DFT results

[DD-r2SCAN] HfO2 (space group Pca21), vacancy of O, on the O site with 4 Hf neighbours at a mean 2.18 Å, net spin 1 μB at charge -1 and 0 μB at charge -2 (remark: such values missed their lab check): free-to-bound emission linewidth at 0 K (hole capture in charge state -2) = 0.46 eV
[HSE06 hybrid DFT] 4H-SiC (space group P63mc), F on C's site next to a vacancy of Si, on the hexagonal site of Si and the quasi-cubic site of C, net spin 2 μB at charge +1 and 1 μB at charge 0, in a metastable form at charge 0 (remark: such values missed their lab check): free-to-bound emission linewidth at 0 K (hole capture in charge state 0) = 0.37 eV
[r2SCAN meta-GGA] diamond cubic silicon (space group Fd-3m, #227), Se_Si-Se_Si pair, net spin 1 μB at charge +1 and 0 μB at charge 0 (remark: depends on the cell's size; such values missed their lab check): emission FWHM at 0 K for electron capture in charge state +1 = 0.04 eV, free-to-bound emission linewidth at 0 K (hole capture in charge state 0) = 0.04 eV
[DD-r2SCAN] beta-silicon nitride, Irᵢ defect, net spin 1 μB at charge 0 and 0 μB at charge -1 (remark: such values missed their lab check): emission FWHM at 0 K for electron capture in charge state 0 = 0.47 eV, free-to-bound emission linewidth at 0 K (hole capture in charge state -1) = 0.52 eV
[DD-r2SCAN] wurtzite gallium(III) nitride (space group P6₃mc, #186), Wᵢ defect, net spin 0 μB at charge +4 and 1 μB at charge +3, in a metastable form at charge +4 (remark: such values missed their lab check): emission FWHM at 0 K for electron capture in charge state +4 = 0.37 eV
[HISS] α-quartz silicon dioxide (space group P3₂21, #154), Oᵢ defect, net spin 1 μB at charge -1 and 0 μB at charge -2, in a metastable form at charge -1 (remark: such values missed their lab check): emission FWHM at 0 K for electron capture in charge state -1 = 0.76 eV, free-to-bound emission linewidth at 0 K (hole capture in charge state -2) = 0.68 eV
[HSE06 hybrid DFT] monoclinic zirconium dioxide (space group P2₁/c, #14), Te_O defect, on the O site with 4 Zr neighbours at a mean 2.21 Å, net spin 0 μB at charge +4 and 1 μB at charge +3 (remark: it has rearranged away from the named sites; one charge is never the lowest (negative U); an unsure charge correction; such values missed their lab check): emission FWHM at 0 K for electron capture in charge state +4 = 0.49 eV